Simulation summary

triclinic C6H12O14P2Zn in P-1, No. 2
functional: r²SCAN+rVV10
3d orbital population per Zn atom (occupied states): 10
barycentre of the filled part of the Zn 3d band referenced to the valence band edge Ev: -3.64 eV
1s orbital population per H atom (occupied states): 0.5
barycentre of the filled part of the H 1s band referenced to the valence band edge Ev: -6.72 eV
2p orbital population per C atom (occupied states): 2.5
barycentre of the filled part of the C 2p band referenced to the valence band edge Ev: -4.76 eV

rhombohedral Zr3NpN6 in R-3, No. 148
functional: r²SCAN
6d orbital population per Np atom (occupied states): 1.8
barycentre of the filled part of the Np 6d band referenced to the valence band edge Ev: -3.68 eV
5f orbital population per Np atom (occupied states): 3.8
barycentre of the filled part of the Np 5f band referenced to the valence band edge Ev: -1.39 eV
4d orbital population per Zr atom (occupied states): 2.0
barycentre of the filled part of the Zr 4d band referenced to the valence band edge Ev: -3.06 eV